| compound | system | functional | remark | result |
|---|---|---|---|---|
| reaction Mo(N(CH3)2)4(g) + 8 HCOOH(g) → Mo(s) + 16 CO(g) + 20 H2(g) + 2 N2(g) | - | r2SCAN+rVV10//rev-vdW-DF2 | this method missed its lab check, putting depositions too far uphill | reaction energy (electronic) 24.84 eV; Δ$_{r}$G at 200 °C, p$_{i}$ = 1 bar for every gas 1.26 eV; Δ$_{r}$G at 300 °C, p$_{i}$ = 1 bar for every gas -2.63 eV; Δ$_{r}$G at 400 °C, p$_{i}$ = 1 bar for every gas -6.56 eV |
| β-Si$_{3}$N$_{4}$(0001) surface with 6.0 Cl atoms and 6.0 NH groups per nm² | reaction Cl* + aniline → NHPh* + HCl, lateral cell area 1.50 nm², under 10 Pa of gas | transition-state theory on rev-vdW-DF2//r2SCAN+rVV10 | not checked against measurements | E$_{a}$ for desorption of the gaseous product (Arrhenius, 250 °C) 0.20 eV; 250 °C desorption rate constant of the gaseous product, as log10(k/s⁻¹) 12.4 |
| interstitial N in a stack of amorphous SiO2 between Ru(0001) electrodes with 1.1 more O per nm² | 1.0 Å from the electrode's outer plane at interface 1, 10.5×10¹³ per cm² | HSE06 | one site in one model; run without spin | Bader charge transfer from defect to electrode, in electrons gained by the electrode -0.91; q$_{B}$(N), the net Bader charge -0.92 e |
| electron-impact dissociative attachment of SnFI gas forming SnI and F⁻ | - | r2SCAN-D4//ωB97X-D3(BJ) | not checked against measurements | thermochemical threshold at 0 K 1.70 eV |
| polar orthorhombic (Pca21) Hf0.5Zr0.5O2 with Gd on 6.25% of the cation sites and compensating vacancies on 1.56% of the O sites | clamped to the polar phase's (001) plane at -1% biaxial strain, in its own lowest orientation, one quasi-random Hf15Zr15Gd2O63 cell | r2SCAN+rVV10 | - | cell volume normalized per cation site 33.49 Å³; half the trace of the in-plane stress tensor (tensile positive) -4.6 GPa |
| monoclinic HfO$_{2}$ | W–O complex (W$_\text{Hf}$–O$_\text{i}$), defect charge of 0 | r²SCAN | - | Bader charge of one Hf atom 2.6 Å from the defect center 2.66 e; Bader charge of one Hf atom 2.7 Å from the defect center 2.67 e; Bader charge of one O atom 3.0 Å from the defect center -1.30 e; Bader charge of one O atom 3.1 Å from the defect center -1.36 e; O Bader charge (mean of 2 atoms, 3.2 Å from defect centre) -1.33 e; Bader charge of one O atom 3.3 Å from the defect center -1.35 e |
| gas-phase electron-impact dissociative ionization SnF(OH)$_{3}$ + e⁻ → F⁺ + Sn(OH)$_{3}$ + 2e⁻ | - | ωB97M-V//ωB97X-D3(BJ) | not checked against measurements | thermochemical threshold at 0 K 22.23 eV |
| Si | B–Zn complex (B$_\text{Si}$–Zn$_\text{Si}$), charge 0, spin 1/2, about Cs symmetry, nucleus: Zn with 3 Si at 2.34 to 2.42 Å, part of the defect, 2.42 Å from the atom with the most spin | r2SCAN on HSE06 geometries | the ground state is unsure; probably depends on the cell's size; the isotropic part lacks core polarization | isotropic hyperfine coupling constant of ⁶⁷Zn -14.8 MHz; ⁶⁷Zn anisotropic hyperfine constant b (A∥ = a + 2b) 8.25 MHz |